N dangling bond (backed by two Si) with added H near the interface of SiO2 on Si3N4 (model 2), a-Si$_{3}$N$_{4}$ side of interface 2, d = 1.2 Å by DFT-HSE06 (remark: one site in one model; shallow levels aren't counted; a lower structure may be missing) -> stable charge across the gap of amorphous Si3N4 0.00 e